DFT results

Formula & Symmetry & System & Functional & Longest Fe bond length in the first coordination shell [Å] & Relative volume change [%] \\
\hline
marcasite-type FeSe$_{2}$ & Pnnm & at 4 GPa & PBEsol & 2.324 & -2.655 \\